Computed values

crystal & system & method & remark & result \\
\hline
atomic Si adsorbed on Si-terminated tetragonal MoSi2(112) precovered with 12.1 O per nm² & 1.24 nm² cell & rev-vdW-DF2 & this method missed its lab check on clean surfaces; the surface itself rearranges; the layer rearranges into a higher form than its reference, and a lower one may exist; the layer has a lower arrangement that the search missed; may include a further rebuilding of the surface & ΔE$_{form}$ (ref. SiH$_4$(g) and H$_2$(g)) 1.05 eV; adsorption energy difference from the bare surface (positive if weaker) 1.24 eV \\
CH$_2$NHC adsorbed on the Ir (111) facet & - & r2SCAN+rVV10//rev-vdW-DF2 & the same calculation in rev-vdW-DF2 missed its lab check & formation energy relative to CH$_4$(g), NH$_3$(g) and H$_2$(g) 2.14 eV \\